TlGaOS (Pca2₁) was studied in r²SCAN+rVV10, where its formation energy from the elements equals -1.22 eV per atom. Within r²SCAN+rVV10, RbKHfTe₃ (P2₁/m) is found to have a calculated lowest direct bandgap including spin-orbit interaction of 0.77 eV.